Computed values

monoclinic PdAuIn3 (P2/c, no. 13), superlattice with 2/2 periodicity; PET-OMat-S (machine-learned potential); bulk modulus 66 GPa
K4Sn2Ge2As2SbP (Cm), 1 + 1 superlattice; r2SCAN; hole effective mass mh* harmonically averaged over directions 0.411 m_e
HfFeZn2Ag2 (P-4m2), 2 + 2 superlattice; r2SCAN; magnetic moment per atom 0.33 Bohr magnetons per atom
rhombohedral CuGeAsTe (R3m, no. 160); OFR2 (remark: doubtful: it includes the strain energy of another functional's geometry); heat of formation -0.03 eV atom⁻¹